When unstrained CrS (monoclinic, C2/c) is measured, the ordered moment is 3.4 μB (for Cr, neutron diffraction). LDA gives CrS (space group No. 194) (+1.2% biaxial strain in the (0001) plane) a density of states within about 0.2 eV of the Fermi energy of 1.170 states/eV per atom, an average v<sub>F</sub> of 1.898 10⁵ m/s, a maximum site-projected spin moment of 1.566 Bohr magnetons, a magnetocrystalline anisotropy energy (MAE, easy axis positive) of 0.012 meV/atom, a MAE per unit volume (positive for easy-axis anisotropy) of 0.153 MJ/m³ and a μ<sub>orb</sub> of the most magnetic element of -0.036 Bohr magnetons.

SevenNet-l3i5 (machine-learned potential) predicts that FePd<sub>5</sub> (space group No. 123) has a mean atomic volume of 15.0 Å³/atom.

SevenNet-l3i5 (machine-learned potential) gives TiMn<sub>2</sub>P<sub>2</sub> (space group No. 139) (remark: doubtful: it relaxed to a cell whose proportions differ from the given one's by over 8%) a G<sub>H</sub> of 20.33 GPa, a polycrystalline Young's modulus (Hill) of 59.32 GPa, a single-crystal elastic constant C11 of 288.1 GPa, a single-crystal elastic constant C12 of 255.2 GPa, a single-crystal elastic constant C13 of 173.9 GPa and a single-crystal elastic constant C33 of 389.2 GPa.

HISS gives FePt<sub>6</sub>Pd (space group No. 25) (on the lattice of FeCo6Pd) a net magnetization of 0.81 Bohr magnetons per atom.

rev-vdW-DF2 gives Ba<sub>5</sub>Ga<sub>5</sub>Sn (space group No. 187) (+1.2% biaxial strain in the (0001) plane) a density of states within about 0.4 eV of the Fermi energy of 0.439 states/eV per atom.

PET-OMat-S (machine-learned potential) gives Ru<sub>2</sub>RhAl (space group No. 123) a lowest zone-center optical phonon frequency (negative if imaginary) of -86.00 1/cm.

PBEsol predicts that BaPdF5 (space group Immm) has a mean atomic volume of 18.7 Å³/atom.

r²SCAN predicts that Sc<sub>3</sub>RhCo<sub>2</sub> (space group No. 139) (at 3 GPa) has a volume change of -2.495 %.